Calculated properties

compound	symmetry	system	theory	result
GeSi₃C	R3̄m	(112̄0) facet, film thickness 7.2 Å	HSE06 hybrid DFT	N(E) within ~0.2 eV of E_F 0.158 states/eV per atom
TiTaSn	I4/mmm	(001) surface, 7.3 Å film	HSE06 hybrid DFT	N(E) within ~0.2 eV of E_F 0.552 states/eV per atom
Ca₈Y	I4/mmm	-	DFT (PBEsol)	N(E) within ~0.2 eV of E_F 1.529 states/eV per atom; polycrystalline shear modulus in the Voigt-Reuss-Hill approximation 8.57 GPa; polycrystalline Young's modulus (Hill) 22.46 GPa; C11 35.17 GPa; C12 6.50 GPa; C13 17.26 GPa
Ir8Ni	I4/mmm	(100) surface, 8.1 Å film	N12	N(E) within ~0.2 eV of E_F 1.338 states/eV per atom
Ti₅AlPb₂	I4/mcm	(1 0 1) facet, film thickness 6.9 Å	HSE06 hybrid DFT	N(E) within ~0.2 eV of E_F 0.542 states/eV per atom
Zr₃RuO	Cmcm	(1 1 0) facet, film thickness 12.6 Å	HSE06 hybrid DFT	N(E) within ~0.2 eV of E_F 0.554 states/eV per atom
BaPdSi₃	I4mm	(1 0 0) facet, film thickness 4.4 Å	MS-PBEl	N(E) within ~0.2 eV of E_F 0.504 states/eV per atom
MnAl₃	P4₂/mnm	(1 0 0) facet, film thickness 12.4 Å	HSE06 hybrid DFT	N(E) within ~0.2 eV of E_F 0.285 states/eV per atom; spin polarization near E_F 22.25 %; maximum site-projected spin moment 4.253 μ_B
Rh2NiAl3	P4/mmm	(110) surface, 8.4 Å film	HSE06 hybrid DFT	N(E) within ~0.2 eV of E_F 0.308 states/eV per atom
MgY₃Ir₂	P4/mmm	(1 0 1) facet, film thickness 9.9 Å	HSE06 hybrid DFT	N(E) within ~0.2 eV of E_F 0.577 states/eV per atom
YHf2N3	P-3m1	-	r2SCAN meta-GGA	N(E) within ~0.2 eV of E_F 0.239 states/eV per atom
Sc₅Al₃	I4/mmm	(1 0 0) facet, film thickness 6.5 Å	DFT (PBEsol)	N(E) within ~0.2 eV of E_F 1.486 states/eV per atom
YNb₂B₆	-	(101̄0)-oriented film, t_film ≈ 14 Å, surface ∥ parent {11-20}_hex, Ta replacing the outermost Nb	r2SCAN meta-GGA	N(E) within ~0.2 eV of E_F 0.192 states/eV per atom
ErHCl	R3̄m	-	rVV10	N(E) within ~0.2 eV of E_F 2.430 states/eV per atom; spin polarization near E_F -93.93 %; maximum site-projected spin moment 2.544 μ_B
Ru₃Co	P6₃/mmc	(0001) facet, film thickness 8.3 Å	r2SCAN meta-GGA	N(E) within ~0.2 eV of E_F 1.126 states/eV per atom
ZrNbN	P4/nmm	(1 0 1) facet, film thickness 9.1 Å	r2SCAN meta-GGA	N(E) within ~0.2 eV of E_F 0.772 states/eV per atom